Simulation summary

Crystal; Space group; Method; net magnetic moment μ [Bohr magnetons per atom]
rhombohedral As6 O25 Sn5; R-3, #148; r²SCAN; 0.00